First-principles data

Task: estimate the PBEsol on r²SCAN+rVV10 geometries result for a (111) superlattice of perovskite CaTiO3 and CaZrO3 (2 and 2 cation planes in turn, stress-free, space group Pc, pseudocubic axes a ≤ b ≤ c) (remark: not checked against measurements).
Answer: mean Born effective charge Z*aa of Zr 6.11 e, average Z*bb(Zr) 6.21 e, site-averaged BEC of Zr along c 6.21 e, mean Born effective charge Z*aa of O -2.89 e, average Z*bb(O) -2.92 e and site-averaged BEC of O along c -2.92 e

Task: estimate the PBEsol on r²SCAN+rVV10 geometries result for a periodic (001) heterostructure of alternating SrTiO₃ and SrZrO₃ perovskite layers (stacking 3/1, all stresses relaxed, Pc structure, pc axes, a no longer than b) (remark: not checked against measurements; its symmetry isn't settled).
Answer: mean Born effective charge Z*aa of Zr 6.06 e, average Z*bb(Zr) 6.06 e, site-averaged BEC of Zr along c 6.89 e, mean Born effective charge Z*aa of O -2.98 e, average Z*bb(O) -2.98 e and site-averaged BEC of O along c -3.10 e